DFT results

Calculations on LaBi(100) on a HfSiO₄(110) substrate with r2SCAN+rVV10 yield a shortest interfacial contact distance of 2.55 Å and an interfacial dipole of -0.0683 eV.

Calculations on Pt₃Si(110) on a La₂O₂S(0001) substrate with r2SCAN+rVV10 yield a shortest interfacial contact distance of 1.69 Å and an interfacial dipole of 2.12 eV.